Simulation summary

With PET-OMAD-S (machine-learned potential), we obtain for GaAl in R-3m, no. 166 a total-energy difference E − E_Cmmm of -3.29 meV atom⁻¹.
Calculations on RuNbO4 in I-4m2 with MACE-MPA-0 (machine-learned potential) yield a total-energy difference E − E_Cmmm of 49.65 meV atom⁻¹.
Calculations on TaW in Pm-3m, no. 221 with RPBE (remark: doubtful: it includes the strain energy of another functional's geometry) yield a total-energy difference E − E_Cmmm of -35.01 meV atom⁻¹.
With DFT-LDA, we obtain for Nb2S5 in Pbam, no. 55 (remark: doubtful: it includes the strain energy of another functional's geometry) a total-energy difference E − E_Cmmm of 31.51 meV atom⁻¹.
With DFT (PBE), we obtain for VNbS4 in I-4m2 (remark: doubtful: it includes the strain energy of another functional's geometry) a total-energy difference E − E_Cmmm of 91.70 meV atom⁻¹.
With DFT-LDA, we obtain for AgAl in R-3m, no. 166 (CuPt-type before relaxation) (remark: doubtful: it includes the strain energy of another functional's geometry) a total-energy difference E − E_Cmmm of -62.93 meV atom⁻¹.
With PET-OMat-S (machine-learned potential), we obtain for CoAg in R-3m, no. 166 a total-energy difference E − E_Cmmm of -41.35 meV atom⁻¹.
Calculations on MnFe3 in P-6m2 with DFT (PBE) (remark: doubtful: it includes the strain energy of another functional's geometry) yield a total-energy difference E − E_Cmmm of -75.80 meV atom⁻¹.
Calculations on Mg3ZnO4 in P4/mmm, no. 123 with revPBE (remark: doubtful: it includes the strain energy of another functional's geometry) yield a total-energy difference E − E_Cmmm of 0.74 meV atom⁻¹.
Calculations on AsTaO4 in Pnna with MACE-MPA-0+D3(BJ) (machine-learned potential) yield a total-energy difference E − E_Cmmm of -157.4 meV atom⁻¹.